Calculated properties

Within HSEsol, Ni$_5$Ag (Pmmm, No. 47) (lattice parameters set to AgCu$_5$ values) is found to have a calculated band gap of 0.00 eV. Within PBEsol, RbGaBr3 (C2/m) is found to have a bulk modulus of 8 GPa. AlGa$_3$Zn$_2$O$_8$ (R$\bar{3}$m, No. 166) ((0001) biaxial strain, ε = +3%) was studied in PBEsol (remark: doubtful: two programs disagree under PBEsol), where its energy relative to the unstrained structure equals 21.01 meV per atom. Hf2PdPt3 (P4mm) was studied in PET-OMAD-S (machine-learned potential), where its Hill shear modulus equals 55.45 GPa, its Young's modulus (Voigt–Reuss–Hill average) equals 151.7 GPa, its stiffness matrix element C11 equals 226.8 GPa, its stiffness matrix element C12 equals 193.5 GPa, its stiffness matrix element C13 equals 149.6 GPa and its stiffness matrix element C33 equals 289.3 GPa.